Within r²SCAN, Mo3Zr (space group Pm-3n, no. 223) is found to have a net magnetic moment μ of 0.0 μ_B/atom.